Calculations on the (110) facet of orthorhombic tridymite (SiO2) [#20] (13.1 Å thick film) with PBE yield an ionization potential of 6.51 eV. In experiments on SiO2 (amorphous), the ionisation energy is 9.4 eV.
Calculations on a (110)-oriented GaAlN2 surface [#123] (10.4 Å thick film) with PBEsol yield an ionization potential of 4.39 eV.
With TPSS, we obtain for a (001)-oriented rocksalt BaSe surface [#225] (16.4 Å thick film) an ionization potential of 4.22 eV. Experimentally, BaSe (cubic, Fm-3m) has an ionisation energy of 4.7 eV (298 K, photoelectric threshold).
Calculations on a (10-10)-oriented wurtzite GaP surface [#186] (13.3 Å thick film) with PBE0@PBE yield an ionization potential of 5.98 eV. Experiment gives GaP (F-43m) an ionisation energy of 6 eV (approximate).
With HSE06, we obtain for a sheet of SnSb2S2Te2 [R3m] (2 layers) (remark: doubtful: the step to a band edge, which was taken from another method's bands, may not hold here) an ionization potential of 5.38 eV.
Calculations on the (001) surface of monoclinic ZrO2 [P21/c] (5.2 Å film) with LDA yield an ionization potential of 7.49 eV.
Calculations on a sheet of WMo3S8 [Cm] (1 layer) with HSE06@PBE yield an ionization potential of 6.08 eV.
Calculations on a (11-20)-oriented InGaAs2 surface [#156] (4.2 Å thick film) with PBEsol yield an ionization potential of 5.47 eV.